Simulation summary

gas-phase dissociation InH2(OEt) → InH2 + OEt / B2GP-PLYP-D3(BJ)//ωB97X-D3(BJ) (remark: not checked against measurements; a structure keeps a stray imaginary mode) / BDE at 0 K 3.39 eV
the gas-phase dissociation HfF → Hf + F / CCSD(T)//ωB97X-D3(BJ) (remark: not checked against measurements; an atom's spin-orbit lowering may be too small) / BDE at 0 K 6.94 eV
gas-phase dissociation Ta(NtBu)(NEtMe)2 → Ta(NEtMe)2 + NtBu / r²SCAN-D4//ωB97X-D3(BJ) (remark: not checked against measurements) / BDE at 0 K 5.85 eV
the gas-phase dissociation TiCl4(OH2) → TiCl4 + H2O / B2GP-PLYP-D3(BJ)//ωB97X-D3(BJ) (remark: not checked against measurements) / BDE at 0 K 0.29 eV
reaction InClI(g) → InCl(g) + I(g) / PBE0-D3(BJ)//ωB97X-D3(BJ) (remark: not checked against measurements) / BDE at 0 K 0.97 eV
reaction CH₂NH₂(g) → NH₂CH(g) + H(g), parent molecule: aminomethyl radical / PBE0-D3(BJ)//ωB97X-D3(BJ) (remark: not checked against measurements) / BDE at 0 K 3.25 eV
removal of SiH₃ from gaseous Si₃H₈ to leave Si₂H₅ / CCSD(T)//ωB97X-D3(BJ) (remark: not checked against measurements) / BDE at 0 K 3.19 eV
the gas-phase dissociation c-C4H2F6 → C4H2F5 (SMILES F[C]1CC(F)(F)C1(F)F) + F, parent molecule: 1,1,2,2,3,3-hexafluorocyclobutane / ωB97M-V//ωB97X-D3(BJ) (remark: not checked against measurements) / BDE at 0 K 5.08 eV